DFT results

crystal & space group & system & method & contribution of {114} to the surface area of the equilibrium crystal shape (ECS) [%] \\
\hline
monoclinic Ba4Ge3O10 & C2/c & face: (1 1 4) & DFT-r2SCAN & 30 \\